tetragonal ordered Mg<sub>0.5</sub>Zn<sub>0.5</sub>Se (#115), Nb<sub>Zn</sub>, ordered phase of the alloy | HSE (remark: less sure for a partly filled d or f shell; a charge may not be stable; the host's gap may be too narrow) | trap level E<sub>t</sub> − E<sub>v</sub> (+2/+3) 0.12 eV | trap depth E<sub>c</sub> − E<sub>t</sub> (+2/+3) 2.82 eV
cubic BAs (F-43m), Ge on B's site, net spin 0 μB at charge +1 and 1 μB at charge 0 | r²SCAN (remark: one charge would lose its carrier to a band; this method missed its lab check) | trap level E<sub>t</sub> − E<sub>v</sub> (0/+1) 1.39 eV | trap depth E<sub>c</sub> − E<sub>t</sub> (0/+1) -0.01 eV